First-principles data

| Formula | Space group | System | Functional | Remark | Surface energy [J/m²] |
|---|---|---|---|---|---|
| PbLa | I41/amd, No. 141 | (001) slab, film 22.1 angstroms in thickness | r2SCAN+SOC | doubtful: it includes the strain energy of another functional's geometry | 0.5 |